DFT results

We ran PBEsol ΔSCF on HSE06 geometries on a Si atom (bonded to 4 Si at 2.34 to 2.56 Å; 2.1 Å from the defect's centre; 6.3 Å into the Si from the interface) at a Si vacancy (charge -2; 7.7 Å into the Si from the interface) in a stack of (001)Si/SiO2 structure at 1.5% equibiaxial compressive strain (remark: atoms' shifts narrowly missed their lab check; one small model of the interface; the frozen core made Si's shifts 12% too large in test molecules) and found that its Si 2p CLS vs. the same atom with the defect absent is -0.84 eV, its Si 2p initial-state shift referenced to the same atom without the defect is -0.71 eV and its Si 2p chemical shift due to final-state effects, relative to the same atom in the defect-free system is -0.13 eV.
We ran PBEsol ΔSCF on HSE06 geometries on a Si atom (bonded to 2 O at 1.62 to 1.68 Å, 1 C at 1.94 Å and 1 Si at 2.43 Å; 1.3 Å from the defect's centre; 0.6 Å into the amorphous SiO2 from the interface) at an O vacancy (charge 0; 0.6 Å into the amorphous SiO2 from the interface) in a stack of SiO2/4H-SiC(11-20) interface (remark: atoms' shifts narrowly missed their lab check; one small model of the interface; the frozen core made Si's shifts 12% too large in test molecules) and found that its Si 2p CLS vs. the same atom with the defect absent is -0.60 eV, its Si 2p initial-state shift referenced to the same atom without the defect is -0.10 eV and its Si 2p chemical shift due to final-state effects, relative to the same atom in the defect-free system is -0.50 eV.